DFT results

r²SCAN predicts that tetragonal PdCu6Zn in P4/mmm has a bulk modulus K of 161 GPa.
r²SCAN predicts that Li4La3Ge4 in Immm has a bulk modulus K of 57 GPa.